Calculated properties

[HSE06] N dangling bond (backed by two Si) near the interface of Si3N4 on Si(001), 4.1 Å into the amorphous Si3N4 from interface 2 (remark: one site in one model; shallow levels aren't counted): thermodynamically stable charge state across the entire band gap of Si = -1 e
[TASK] O vacancy close to the Si(001)/Si4O5N2 interface, 2.7 Å into the amorphous Si4O5N2 from interface 2, at a site bonded to 2 Si (remark: one site in one model; shallow levels aren't counted): thermodynamically stable charge state across the entire band gap of Si = 0.00 e
[r²SCAN] interface between SiO2 and Si(111), Si dangling bond (backed by three Si, a centre of the Pb family) near the interface, 1.1 Å into the Si from interface 1 (remark: one site in one model; shallow levels aren't counted): thermodynamically stable charge state across the entire band gap of Si = 0.00 e
[HISS] triply Si-backbonded Si dangling-bond defect with additional H close to where Si2N2O meets the (001) face of silicon, 1.0 Å into the Si from interface 2 (remark: one site in one model; shallow levels aren't counted; a lower structure may be missing): thermodynamically stable charge state across the entire band gap of Si = 0.00 e
[TASK] an O vacancy near the interface of HfO2 on Si(001), 0.3 Å into the amorphous HfO2 from interface 1, the upper (001) face of Si against HfO2 (remark: one site in one model; shallow levels aren't counted; the defect moves or rebonds away from this site; a nearby site is lower): thermodynamically stable charge state across the entire band gap of Si = 0.00 e
[HSE06] a Si dangling bond (backed by two Si and one O) with added H near the interface of La-doped HfO2/SiO2 on Si(001), 0.5 Å into the Si from interface 1, the upper (001) face of Si against SiO2 (remark: one site in one model; shallow levels aren't counted; a lower structure may be missing): thermodynamically stable charge state across the entire band gap of Si = 0.00 e